- LiTi<sub>2</sub>V<sub>3</sub>O<sub>8</sub> (space group #166): r2SCAN+U (remark: the magnetic order is undecided) maximum local magnetic moment 2.03 Bohr magnetons, spontaneous magnetization 0.17 T, unsigned degree of spin polarisation at E<sub>F</sub> 32 %, min(E<sub>non</sub>-FM) − E<sub>FM</sub> -98 meV per magnetic atom